We ran r2SCAN on CaLaNi [Cmcm] and found that its lattice parameter a is 3.905 Å, its unit-cell edge length b is 22.10 Å, its lattice constant c is 4.101 Å, its mass density is 4.461 g cm⁻³ and its nearest-neighbor distance averaged over all atoms is 2.966 Å.
When RaAlO₆I [P312] is calculated with r2SCAN, the effective mass of electrons is 0.54 mₑ.
We ran revM11 on CuAlSTe [I2₁2₁2₁] and found that its computed minimum direct energy gap is 6.403 eV.
When Mo2GaC MAX phase [P63/mmc] is calculated with r²SCAN+SOC, the density of states within about 0.2 eV of the Fermi energy is 0.536 states/eV per atom.
When TiTaAl₆ [C2/m] is calculated with HISS, the density of states within about 0.2 eV of the Fermi energy is 0.238 states/eV per atom.
We ran PBEsol on In₂Ga₂PSb₃ [Cm] (under an applied pressure of 1.5 GPa) and found that its volume per atom is 28.3 Å³ per atom.
Measurements on Mg2SiO4 (forsterite, Pnma) find a band gap of 8.8 eV (298 K, approximate value). We ran CAM-B3LYP on spinel magnesium orthosilicate and found that its computed minimum direct energy gap is 10.45 eV.
We ran r2SCAN on PtNi₇ [Fm3̄m] and found that its E_form is -0.03 eV/atom.
When titanium dioxide [I4/mmm] is calculated with HSE06, the wavenumber of the lowest-lying optical phonon at the Brillouin zone centre (negative if imaginary) is 25.36 cm-1.
When CaSiP2O8 [C2/m] is calculated with MACE-MPA-0 (machine-learned potential), the volume per atom is 11.5 Å³ per atom.
When WRuAl [P3₁12] is calculated with PBEsol (remark: without LO-TO splitting), the highest Γ-point phonon frequency is 364 cm-1.
We ran HSE06 on ZrNb₂Si₂ [P4/mbm] and found that its wavenumber of the lowest-lying optical phonon at the Brillouin zone centre (negative if imaginary) is 125.8 cm-1.